DFT results

| formula | symmetry | theory | remark | result | measured |
|---|---|---|---|---|---|
| WCe3N6 | No. 36 | HSE06 | - | calculated smallest direct gap 2.49 eV; calculated E_g (with SOC) 2.39 eV; calculated direct band gap with SOC 2.41 eV | - |
| CeTlNa2Br6 | No. 146 | r2SCAN+U | - | saturation magnetization 0.034 T | - |
| C24H24FeN6O2Se2 | No. 2 | r2SCAN+rVV10 | - | hole mass 10° off the (010) normal 8.6 mₑ; effective hole mass 14° away from the [101] direction 27 mₑ | - |
| NbSe3 | No. 11 | r2SCAN+rVV10 | - | shear elastic modulus 28.7 GPa; modulus of elasticity 73.3 GPa; Poisson coefficient 0.28; D_calc 6.41 g/cm³; K 48.3 GPa; A^U 4.2 | NbSe3 (monoclinic, Pm): density 6.406 g/cm³ |
| Cu9ZrHf2 | No. 166 | r²SCAN | - | product of resistivity and electron mean free path along the least favourable axis 22.1 ×10⁻¹⁶ Ω m²; degree of spin polarization of the current -16 % | - |
| Rh4La2Li2B | No. 139 | r²SCAN | - | lanthanum 5d density of states at the Fermi energy per eV per lanthanum atom 0.16; lanthanum 4f density of states at the Fermi energy per eV per lanthanum atom 0.031; rhodium 4d density of states at the Fermi energy per eV per rhodium atom 0.17; boron 2p density of states at the Fermi energy per eV per boron atom 0.20 | - |
| In5MgCa6 | No. 65 | r²SCAN | - | plasma frequency 4.80 eV; v_F,rms 7.42 ×10⁵ m/s; ρλ 16.7 ×10⁻¹⁶ Ω m²; lowest free-carrier plasma energy 3.86 eV; maximum plasma energy ħω_p 5.28 eV; ρ × λ (best axis) 13.8 ×10⁻¹⁶ Ω m² | - |
| CsAg2AsO4 | I-42m | r²SCAN | - | zz component of the As electric-field-gradient tensor in its principal axis system -0.88 ×10²¹ V/m²; (V_xx − V_yy)/V_zz at the As site 0.00; magnitude of e²qQ/h at the As site 6.61 MHz; frequency of the uppermost As NQR line 3.31 MHz; zz component of the O electric-field-gradient tensor in its principal axis system 11.8 ×10²¹ V/m²; (V_xx − V_yy)/V_zz at the O site 0.62 | - |
| CoHfAs2 | No. 129 | r²SCAN | - | mean Hf Bader volume 13.4 Å^3; mean Co Bader volume 11.5 Å^3; mean As Bader volume 19.4 Å^3 | - |
| Sn2RhMg3 | No. 71 | r²SCAN | - | C_abs/V of a small sphere in water (400–700 nm) 20 μm²/μm³; C_abs/V of a small sphere in water (700–1350 nm) 6.0 μm²/μm³ | - |
| InPd9Hf2 | No. 123 | r²SCAN | - | CIELAB lightness 82; a* (CIELAB colour) 0.00; b* -3; CIELAB chroma 3 | - |
| SnPt2Sr2 | No. 15 | r²SCAN | metallic, and in good metals electrons carry most of the heat | Pugh ratio (K/G) 2.25; speed of longitudinal sound waves 3.53 km/s; shear-wave speed c_s 1.87 km/s; average sound velocity 2.09 km/s; Debye temperature T_D 212 K; κ_min 0.47 W/m-K | - |